First-principles data

At the rev-vdW-DF2 level, the reaction Ti(N(CH3)2)Cl* → Ti(N(CH3)2)* + Cl* on Si/Ti-terminated C54-TiSi2(131) (axes a < b < c) (remark: the saddle has no imaginary mode on a rigid slab) shows a breaking Ti-Cl bond distance at the TS of 3.05 angstrom, a q_Bader(ads) at the TS of -0.15 e and a ΔZPE‡ (forward) of -0.02 eV.

According to rev-vdW-DF2, the decomposition of TiCl4* to TiCl3* + Cl* over aluminum-terminated Al3Ti(110) with preadsorbed titanium (17.9 atoms/nm²) (lateral cell area: 1.4 nm²) (remark: the surface itself rearranges) has a breaking Ti-Cl bond distance at the TS of 3.02 angstrom, a magnitude of the TS imaginary frequency with the slab atoms held fixed of 59 1/cm, a q_Bader(ads) at the TS of -2.21 e and a ΔZPE‡ (forward) of -0.01 eV.